Calculated properties

Crystal; Space group; Case; Functional; Remark; Result; experimental value
Al₂Fe₂Y; I4/mmm; AFM, alternating (110) planes; PBEsol; -; "density of states within about 0.4 eV of the Fermi energy 1.035 states/eV per atom; max. atomic spin moment ms 0.844 Bohr magnetons; energy relative to the ferromagnetically initialized state 0.05 meV per Fe atom"; -
AgCo; R3̄m; under an applied pressure of 4 GPa; LDA; -; μ_orb of the most magnetic element 0.089 Bohr magnetons; -
WSn₃N₆; Cmc2₁; -; r²SCAN; -; "theoretical density 8.072 g/cc; average distance from each atom to its closest neighbor 2.002 Å; lattice parameter a 8.740 Å; cell length b 10.48 Å; c lattice constant 5.606 Å; average distance from the Sn site to its 7 nearest neighbors 2.409 Å"; -
V2Rh2In; I4/mmm; -; MACE-MPA-0 (machine-learned potential); without LO-TO splitting; highest Γ-point phonon frequency 235 cm⁻¹; -
Sc3Ga2Al2N7; R3m; +2.4% uniaxial strain along [11-20]; r2SCAN+D3(BJ)-ATM; -; volume 10.0 Å^3/atom; -
LiNbO3-type ZnGeO₃; R3c; under an applied pressure of 3 GPa; HSE06; -; me* 0.27 m₀; -
Si₂Te₃; P3̄1m; -; OFR2; doubtful: it includes the strain energy of another functional's geometry; formation energy per atom 0.00 eV/atom; Si2Te3 (P-31c): formation enthalpy = -18.3 kcal/mol (mass spectrometry of vapour)
Al₄IrNiCo₂; Pmm2; -; HISS; -; net magnetization 0.27 Bohr magnetons per atom; -
Ni₄PtMn; Cmmm; -; PBEsol; -; lowest optical phonon frequency at Γ (imaginary shown as negative) 144.1 cm⁻¹; -
NbScSr₂O₆; Fm3̄m; -; PBEsol; -; me* 0.57 m₀; -
Sc4Sb2AsP; P-3m1; -; MACE-MPA-0 (machine-learned potential); -; formation energy per atom -1.18 eV/atom; -
GaNiSi₂O₆; R3; R3-ordered, unlike-pair fraction 50%; PBEsol; doubtful; E_rel (reference: R3 ordering, 100% unlike pairs) -65.63 meV atom⁻¹; -
ordered Mg₀.₂₅Cd₀.₂₅Hg₀.₅Se; Pmm2; -; TPSSh; -; calculated band-gap energy 0.94 eV; -
Pt₄Zr₃As₄; I4̄2m; in the Zr₃Pt₄Sb₄ lattice; PET-OMat-S (machine-learned potential); -; "C44 44.42 GPa; νH 0.314; longitudinal sound speed in the polycrystalline material 3.602 km s⁻¹; speed of sound (shear waves, polycrystal) 1.876 km s⁻¹; Debye temperature (elastic) 218.1 K"; -
ordered Ba₀.₅Sr₂.₅Au₂Zn₂As₄; C2/m; under an applied pressure of 2 GPa; SevenNet-0 (machine-learned potential); -; volume 24.2 Å^3/atom; -
AlKFr₂Cl₆; Fm3̄m; -; PBEsol; -; "median energy of optical transitions 9.935 eV; νH 0.286; longitudinal sound speed in the polycrystalline material 2.948 km s⁻¹; speed of sound (shear waves, polycrystal) 1.613 km s⁻¹; Debye temperature (elastic) 172.7 K"; -
Bi₇SbSe₁₂; Pm; -; PET-OMAD-S+D3(BJ) (machine-learned potential); -; "isotropic shear modulus μ (Hill approximation) 22.63 GPa; VRH Young's modulus 58.86 GPa; νH 0.301; longitudinal sound speed in the polycrystalline material 3.112 km s⁻¹; speed of sound (shear waves, polycrystal) 1.662 km s⁻¹; Debye temperature (elastic) 187.4 K"; -
CSe₂; Cmce; -; rev-vdW-DF2; -; median energy of optical transitions 3.184 eV; -
cubic TiSnO₃; -; initial space group: Pm-3m; SevenNet-l3i5+D3(BJ) (machine-learned potential); -; formation energy per atom -2.25 eV/atom; -
AlCo₄Ti₅; P4/mmm; -; PBEsol; -; max. atomic spin moment ms 0.557 Bohr magnetons; -
ScCo2Ga4; I4/mmm; at 8 GPa; PBEsol; -; "density of states within about 0.2 eV of the Fermi energy 0.777 states/eV per atom; DOS spin polarization near EF 0.67 %; max. atomic spin moment ms 0.092 Bohr magnetons"; -
AgCa₂LiCl₆; R3; under an applied pressure of 1.5 GPa; LAK; -; "E_onset (α = 10 μm⁻¹) 5.837 eV; reflectance R at λ = 589 nm 7.924 %; index of refraction at 589 nm 1.784; imaginary refractive index (589 nm) 0.000; index of refraction at 193 nm 2.150; imaginary refractive index (193 nm) 0.349"; -
β-PbO; -; under an applied pressure of 2 GPa; rev-vdW-DF2; -; me* 0.28 m₀; -
Cu₂Pt₃Mo; P4/mmm; under biaxial strain of +1% in the (001) plane, other dimensions fixed; r²SCAN; -; "density of states within about 0.2 eV of the Fermi energy 0.587 states/eV per atom; strain energy Es 4.347 meV atom⁻¹; mean in-plane stress σ∥ (positive = tensile) 4.924 GPa"; -
Nb₂SrBa₃O₉; P6₃/mmc; +3% (0001) biaxial strain; SevenNet-l3i5 (machine-learned potential); -; "strain energy Es 14.53 meV atom⁻¹; mean in-plane stress σ∥ (positive = tensile) 4.358 GPa"; -
Cu₂Ni₇; P3̄1m; under an applied pressure of 4 GPa; PBEsol; -; volume 10.4 Å^3/atom; -
chalcopyrite AlAgS₂; -; -; HSE06; -; calculated minimum direct band gap 3.185 eV; band gap = 3.13 eV (chalcopyrite)
Rb2I3BrF2; Cmcm; Amm2 order with 50% unlike pairs; optB88-vdW; doubtful: it includes the strain energy of another functional's geometry; ΔE relative to the I4mm configuration -3.435 meV atom⁻¹; -
Sn₃WS₄Se₄; R3m; -; r²SCAN; -; "reflectance R at λ = 589 nm 34.15 %; index of refraction at 589 nm 2.566; imaginary refractive index (589 nm) 1.695; index of refraction at 193 nm 2.179; imaginary refractive index (193 nm) 2.367"; -
Ni₂Nb₃; P6₃/mmc; -; HISS; -; volume 16.1 Å^3/atom; -
CuRu₂Co; P4/mmm; -; SevenNet-0 (machine-learned potential); -; volume 12.8 Å^3/atom; -
FePdSrP₂; F222; -; r²SCAN; -; net magnetization 0.00 Bohr magnetons per atom; -